With ωB97M-V//ωB97X-D3(BJ), we obtain for the gas-phase dissociation SiI(OMe) → SiI + OCH3 (remark: not checked against measurements) a bond dissociation energy at 0 K of 4.70 eV.